First-principles data

When Ag2CuPSe4 (space group No. 82) is calculated with SCAN0, the calculated lowest direct bandgap is 2.373 eV.
When V4B2SnGe (space group No. 187) is calculated with r²SCAN, the D(E) averaged from about 0.2 eV below to about 0.2 eV above E_F is 0.672 states/eV per atom.
When hexagonal VB2 (-1.5% uniaxial strain along [0001]) is calculated with MACE-MPA-0 (machine-learned potential), the strain energy is 2.650 meV per atom and the uniaxial normal stress (compression negative) is -7.370 GPa.
We ran r²SCAN on YCuOTe (space group P4/nmm) and found that its volume is 19 Å³/atom.
When SrCaAl (space group P4/nmm) is calculated with r2SCAN+D3(BJ), the D(E) averaged from about 0.2 eV below to about 0.2 eV above E_F is 0.863 states/eV per atom.
When WFe3 (space group No. 221) is calculated with revTPSS (remark: doubtful: it includes the strain energy of another functional's geometry), the ΔE_f is 0.1 eV per atom.
When ZnAl2SnAs4 (space group No. 121) is calculated with PET-OMat-S (machine-learned potential), the bulk modulus B is 59 GPa.
When KRhTe2 (space group P-3m1) is calculated with PBEsol+DMFT, the maximum PM-phase persistent d-shell moment is 0.027 μB and the max. instantaneous d moment is 1.132 μB.